First-principles data

formula	system	functional	remark	result
fluorine-passivated Si(100)-2×1 surface with a single F on every dimer atom	surface F atom (bonded to Si, and to Zr of the adsorbate; level with the adsorbate-free surface's top heavy atom) beside reacted ZrCp(NMe2)3 (split into C9H17FN2Zr (with F from the slab, on F) and C2H6N (on Si)), adsorption density 0.85 nm⁻²	HSE06 ΔSCF on r2SCAN+rVV10 geometries	its lab check passed, but had no case like this; other products may be lower	F 1s core ionization energy (relative to the vacuum level of the surface with no adsorbate, calibrated using one experimental peak) 691.95 eV
clean Mo(110)	F atom (bonded to C) of intact adsorbed CF3, adsorption density 0.89 nm⁻²	r2SCAN ΔSCF on r2SCAN+rVV10 geometries	its lab check passed, but had no case like this	F 1s core-level binding energy relative to EF (calibrated against one experimental peak) 687.02 eV
bare Ge(100), with buckled dimers (p(2×2))	F atom (bonded to Ge of the surface; one of 2 alike) of the adsorbed product of the step WF5* → WF4* + F* (earlier: WF6 dissociates at its bond to F), coverage 0.78 per nm²	PBEsol ΔSCF on r2SCAN+rVV10 geometries	its lab check passed, but had no case like this; the product may have lower forms; less sure, as electrons probably drifted into a level that the hole pulls down	F 1s core ionization energy (relative to the vacuum level of the surface with no adsorbate, calibrated using one experimental peak) 688.55 eV
bare wurtzite ZnO(10-10)	F atom (bonded to 2 Zn of the surface) of the adsorbed product of the step WF5* → WF4* + F* (earlier: WF6 dissociates at its bond to F), coverage 0.75 per nm²	r2SCAN ΔSCF on r2SCAN+rVV10 geometries	its lab check passed, but had no case like this; the product may have lower forms	F 1s core ionization energy (relative to the vacuum level of the surface with no adsorbate, calibrated using one experimental peak) 688.91 eV
clean (10-10) surface of AlN	F atom (bonded to C; F-C 1.36 Å; one of 3 alike) of intact adsorbed hexafluorobutadiene, adsorption density 1.08 nm⁻²	PBEsol ΔSCF on r2SCAN+rVV10 geometries	its lab check passed, but had no case like this; at best metastable, as a reacted form is lower	F 1s core ionization energy (relative to the vacuum level of the surface with no adsorbate, calibrated using one experimental peak) 691.58 eV
Si4O5N2/Si(001) interface	added F atom (bonded to 1 Si at 1.60 Å; 0.3 Å into the amorphous Si4O5N2 from the interface) at a Si dangling bond (backed by three Si, a model of the Pb1 centre) with added F (charge 0; 0.4 Å into the Si from the interface) in a stack	r2SCAN ΔSCF on HSE06 geometries	atoms' shifts narrowly missed their lab check; one small model of the interface	Si-VBM-referenced F 1s binding energy Eb with single-line calibration to experiment 685.13 eV
bare anatase TiO2(101)	F atom (bonded to C; one of 4 alike) of intact adsorbed hexafluorobutadiene, coverage 0.86 per nm²	r2SCAN ΔSCF on r2SCAN+rVV10 geometries	its lab check passed, but had no case like this; at best metastable, as a reacted form is lower	F 1s core ionization energy (relative to the vacuum level of the surface with no adsorbate, calibrated using one experimental peak) 694.48 eV
amorphous Al2O3 bearing 7.2 fluorine atoms per square nanometer	surface F atom (bonded to Al, and to Al of the adsorbate; 0.3 Å above the adsorbate-free surface's top heavy atom) beside intact adsorbed AlMe2(OiPr), adsorption density 0.90 nm⁻²	PBEsol ΔSCF on r2SCAN+rVV10 geometries	its lab check passed, but had no case like this; one small patch, and a learned potential made the glass; the surface is metastable, as it has a lower form; a bond of the surface opens	F 1s core ionization energy (relative to the vacuum level of the surface with no adsorbate, calibrated using one experimental peak) 693.20 eV
bare Pd(111)	F atom (bonded to 3 Pd of the surface; one of 2 alike) of reacted ClF3 (split into Cl (on Pd) and 3 × F (on Pd)), coverage 0.95 per nm²	RPBE ΔSCF on r2SCAN+rVV10 geometries	its lab check passed, but had no case like this; other products may be lower	F 1s core-level binding energy relative to EF (calibrated against one experimental peak) 681.94 eV
bare GaAs(110)	F atom (in F3S, which has no bond to the surface; bonded to S; F-S 1.57 Å; one of 2 alike) of reacted SF6 (split into F3S (with no bond to the surface) and 3 × F (on Ga)), coverage 0.74 per nm²	PBEsol ΔSCF on r2SCAN+rVV10 geometries	its lab check passed, but had no case like this; other products may be lower; less sure, as electrons probably drifted into a level that the hole pulls down	F 1s core ionization energy (relative to the vacuum level of the surface with no adsorbate, calibrated using one experimental peak) 692.89 eV
Si0.5Ge0.5(100) surface with OH bound to the Si atom and H to the Ge atom of each dimer, on alternating sides of the row	F atom (bonded to Si of the surface; one of 2 alike) of reacted F2 (split into 2 × F (on Si)), adsorption density 0.82 nm⁻²	PBEsol ΔSCF on r2SCAN+rVV10 geometries	one random arrangement of the alloy; other products may be lower	F 1s core ionization energy (relative to the vacuum level of the surface with no adsorbate, calibrated using one experimental peak) 690.59 eV
clean Co(0001)	F atom (bonded to 3 Co of the surface) of the adsorbed product of the step WF6 → WF5* + F*, adsorption density 1.19 nm⁻²	RPBE ΔSCF on r2SCAN+rVV10 geometries	its lab check passed, but had no case like this; the product may have lower forms	F 1s core-level binding energy relative to EF (calibrated against one experimental peak) 683.75 eV
TaN(001)/a-Al2O3/TaN(001) stack with 4.8 extra O atoms per nm²	added F atom (bonded to 1 Al at 1.91 Å and 1 Ta at 2.21 Å with an angle of 173°; 2.1 Å into the amorphous Al2O3 from the electrode's outer plane) at F on O's site (2.1 Å into the amorphous Al2O3 from the electrode's outer plane) in a stack	r2SCAN ΔSCF	atoms' shifts narrowly missed their lab check; one small model of the interface; the stack has a lower, rebuilt form; the oxide's binding energies are probably too high	Fermi-level-referenced F 1s binding energy (calibrated with one measured line) 686.34 eV
clean (10-10) surface of GaN	F atom (in F3S; bonded to S; F-S 1.67 Å) of reacted SF6 (split into F3S (on N), F (on N) and 2 × F (on Ga)), adsorption density 1.01 nm⁻²	HSE06 ΔSCF on r2SCAN+rVV10 geometries	its lab check passed, but had no case like this; other products may be lower	F 1s core ionization energy (relative to the vacuum level of the surface with no adsorbate, calibrated using one experimental peak) 689.65 eV
Al2O3 on InGaZnO4 (both amorphous)	added F atom (bonded to 2 Al at 1.83 to 1.98 Å with an angle of 134°; 0.1 Å into the amorphous Al2O3 from the interface) at an O vacancy with added 2 F (charge 0; 0.5 Å into the amorphous Al2O3 from the interface) in a stack	PBEsol ΔSCF on HSE06 geometries	atoms' shifts narrowly missed their lab check; one small model of the interface; includes a wider rearrangement of the stack; atoms move off their sites	core-level F 1s binding energy (on a scale that puts the mean O 1s line of the amorphous Al2O3 at 531 eV, calibrated to one measured line of each element) 685.73 eV
non-crystalline HfO2 carrying 6.7 OH per nm² of surface	F atom (bonded to C, and to Hf of the surface) of intact adsorbed CH3F, adsorption density 0.84 nm⁻²	r2SCAN ΔSCF on r2SCAN+rVV10 geometries	its lab check passed, but had no case like this; one small patch, and a learned potential made the glass	F 1s core ionization energy (relative to the vacuum level of the surface with no adsorbate, calibrated using one experimental peak) 692.27 eV
bare (010) surface of NiSi (space group Pnma, b < a and b < c)	F atom (bonded to Ta; F-Ta 1.84 Å) of intact adsorbed TaF5, adsorption density 0.89 nm⁻²	PBEsol ΔSCF on r2SCAN+rVV10 geometries	its lab check passed, but had no case like this; the thin slab distorts; the surface is metastable, as it has a lower form; partly dissociated, with a bond stretched by over 18%; at best metastable, as a reacted form is lower	F 1s core-level binding energy relative to EF (calibrated against one experimental peak) 685.67 eV
Al2O3-on-Al0.25Ga0.75N heterostructure with (0001) substrate orientation	added F atom (bonded to 1 Al at 1.79 Å and 1 Ga at 1.92 Å with an angle of 164°; 0.6 Å into the Al0.25Ga0.75N from the interface at the Ga face (0001) of Al0.25Ga0.75N) at an N vacancy with added F (charge 0; 0.6 Å into the Al0.25Ga0.75N from the interface at the Ga face (0001) of Al0.25Ga0.75N) in a stack	HSE06 ΔSCF	atoms' shifts narrowly missed their lab check; one small model of the interface; the glass has partly ordered	F 1s line position on the binding-energy scale (Al0.25Ga0.75N VBM at zero, calibrated to one measured line) 683.90 eV
bare monoclinic ZrO2(-111)	F atom (bonded to Cl) of intact adsorbed ClF3, coverage 0.75 per nm²	PBEsol ΔSCF on r2SCAN+rVV10 geometries	its lab check passed, but had no case like this; at best metastable, as a reacted form is lower; less sure, as electrons probably drifted into a level that the hole pulls down	F 1s core ionization energy (relative to the vacuum level of the surface with no adsorbate, calibrated using one experimental peak) 689.36 eV
non-crystalline SiO2 carrying 4.1 OH per nm² of surface	F atom (in F2Si; bonded to Si; one of 2 alike) of the adsorbed product of the step O-H* + O-SiF3* → (O)2SiF2* + HF (earlier: SiF4 binds at O-H and loses F as HF), adsorption density 0.69 nm⁻²	HSE06 ΔSCF on r2SCAN+rVV10 geometries	its lab check passed, but had no case like this; one small patch, and a learned potential made the glass; the surface is metastable, as it has a lower form; the product may have lower forms	F 1s core ionization energy (relative to the vacuum level of the surface with no adsorbate, calibrated using one experimental peak) 693.27 eV
a-HfO2 on monolayer WSe2	added F atom (bonded to 3 W at 2.17 to 2.22 Å; 2.3 Å into the monolayer WSe2 from the interface) at a Se vacancy with added 2 F (charge 0; 1.3 Å into the monolayer WSe2 from the interface) in a stack	PBEsol ΔSCF on HSE06+D3(BJ) geometries	atoms' shifts narrowly missed their lab check; one small model of the interface	F 1s BE with respect to the VBM of monolayer WSe2 (calibrated to one measured peak) 685.86 eV
(0001) surface of β-Si3N4 with OH and NH coverages of 6.0 and 6.0 nm⁻²	F atom (bonded to B; accepting an H bond from N; one of 2 alike) of intact adsorbed BF3, adsorption density 0.67 nm⁻²	r2SCAN ΔSCF on r2SCAN+rVV10 geometries	its lab check passed, but had no case like this; the surface is metastable, as it has a lower form; a bond of the surface opens	F 1s core ionization energy (relative to the vacuum level of the surface with no adsorbate, calibrated using one experimental peak) 690.66 eV
bare Al(111)	F atom (bonded to Al of the surface; one of 2 alike) of reacted F2 (split into 2 × F (on Al)), coverage 0.91 per nm²	RPBE ΔSCF on r2SCAN+rVV10 geometries	its lab check passed, but had no case like this; other products may be lower	F 1s core-level binding energy relative to EF (calibrated against one experimental peak) 683.77 eV
Ru(0001)-(2×2) with 0.25 ML of O in hcp sites	F atom (in F5W; bonded to W; F-W 1.87 Å) of the adsorbed product of the step WF6 → WF5* + F*, adsorption density 0.99 nm⁻²	PBEsol ΔSCF on r2SCAN+rVV10 geometries	its lab check passed, but had no case like this; the product may have lower forms	F 1s core-level binding energy relative to EF (calibrated against one experimental peak) 684.15 eV